Computed values

r2SCAN on r2SCAN+rVV10 geometries gives a C atom (in C9H17N2Zr; bonded to 3 H and N; one of 4 alike) of the adsorbed product of the step O-H* + ZrCp(NMe2)3 → O-Zr(C5H5)(NMe2)2* + HNMe2 on hydroxylated monoclinic HfO2(-111), with 2.3 terminal OH, 2.3 bridging OH and 2.3 H2O per nm² (coverage 0.76 per nm²) (remark: the product may have lower forms) an initial-state Bader charge of C (no core hole) of 0.40 e, a QTAIM charge of C in the presence of the core hole, including the hole's charge of -0.75 e, a Bader electrons gained by the adsorbate upon core-hole creation (overestimates the charge transfer) of 0.09 and a highest minus lowest initial-state C 1s core-level shift (CLS) among like atoms of 0.67 eV.

r2SCAN predicts that a carbon antisite on the silicon site adjacent to a phosphorus substitutional on silicon in 4H-SiC (4H host, defect of charge -1 at the Si site having 4 C atoms between 1.88 and 1.89 Å away) has a Q_C (Bader, single atom at r = 3.6 Å from the defect centre) of -2.51 e, a mean Bader charge on 2 Si atoms at 3.7 Å from the defect centre of 2.73 e, a Q_C (Bader, single atom at r = 4.2 Å from the defect centre) of -2.77 e, a Q_Si (Bader, single atom at r = 4.2 Å from the defect centre) of 2.73 e and a Q_C (Bader, single atom at r = 4.7 Å from the defect centre) of -2.77 e.

r2SCAN on r2SCAN+rVV10 geometries gives a C atom (in C2H5Zn; bonded to 2 H, C and Zn) of the adsorbed product of the step ZnEt2 → ZnEt* + Et* on adsorbate-free Cu (110) facet (adsorbed at an areal density of 0.93/nm²) (remark: the product may have lower forms) an initial-state Bader charge of C (no core hole) of -0.28 e, a QTAIM charge of C in the presence of the core hole, including the hole's charge of -1.12 e and a Bader electrons gained by the adsorbate upon core-hole creation (overestimates the charge transfer) of 0.65.

r2SCAN on r2SCAN+rVV10 geometries gives a C atom (in C10H28GeO2SbSi2; bonded to 3 H and Si; one of 6 alike) of the adsorbed product of the step O-Ge(OEt)3* + Sb(SiMe3)3 → O-Ge(OEt)2(Sb(SiMe3)2)* + SiMe3(OEt) (earlier: Ge(OEt)4 binds at O-H and loses OEt as EtOH) on α-cristobalite SiO2(101) with 4.9 single silanols per nm² (coverage 0.61 per nm²) (remark: the product may have lower forms) an initial-state Bader charge of C (no core hole) of -0.78 e and a highest minus lowest initial-state C 1s core-level shift (CLS) among like atoms of 0.44 eV.

r2SCAN on r2SCAN+rVV10 geometries predicts that a C atom (in C5H16NSi2; bonded to 3 H and Si; one of 5 alike) of reacted SiMe3(NHSiMe3) (split into C5H16NSi2 (on N and Si) and CH3 (on Si)) on clean β-Si<sub>3</sub>N<sub>4</sub>(0001) slab (adsorbed at an areal density of 0.67/nm²) (remark: the surface is metastable, as it has a lower form; other products may be lower) has an initial-state Bader charge of C (no core hole) of -0.82 e, a QTAIM charge of C in the presence of the core hole, including the hole's charge of -1.43 e, a Bader electrons gained by the adsorbate upon core-hole creation (overestimates the charge transfer) of 0.14 and a highest minus lowest initial-state C 1s core-level shift (CLS) among like atoms of 0.35 eV.

r2SCAN on r2SCAN+rVV10 geometries gives a C atom (bonded to 3 H and C; C-C 1.51 Å) of intact adsorbed Hf(NEtMe)4 on Mo(110) slab with a p(2×1) array of O adatoms in threefold-coordinated hollows (½ monolayer) (adsorbed at an areal density of 0.55/nm²) (remark: at best metastable, as a reacted form is lower) an initial-state Bader charge of C (no core hole) of 0.00 e, a QTAIM charge of C in the presence of the core hole, including the hole's charge of -1.14 e and a Bader electrons gained by the adsorbate upon core-hole creation (overestimates the charge transfer) of 0.44.

r2SCAN on r2SCAN+rVV10 geometries predicts that a C atom (bonded to 3 H and C; one of 2 alike) of intact adsorbed iPrOH on adsorbate-free Pt (111) facet (adsorbed at an areal density of 0.94/nm²) has an initial-state Bader charge of C (no core hole) of 0.03 e, a QTAIM charge of C in the presence of the core hole, including the hole's charge of -1.12 e, a Bader electrons gained by the adsorbate upon core-hole creation (overestimates the charge transfer) of 0.28 and a highest minus lowest initial-state C 1s core-level shift (CLS) among like atoms of 0.28 eV.